Calculated properties

Task: estimate the DFT (r2SCAN) result for a Σ = 5 (310) grain boundary in pure molybdenum.
Answer: GB energy 1.83 J/m2, grain boundary excess volume 0.254 Å and RA 0.6398 fΩ m²

Task: estimate the PET-MAD (a learned potential, grain ang: 20, relaxed ang: 15) result for a Σ = 5 (310) grain boundary in pure copper.
Answer: GB energy 0.947 J/m2 and grain boundary excess volume 0.307 Å

Q: What does PET-MAD (a learned potential) give for form II of the (10-14) grain boundary in Ru?
A: The GB energy is 1.59 J/m2 and the grain boundary excess volume is 0.253 Å.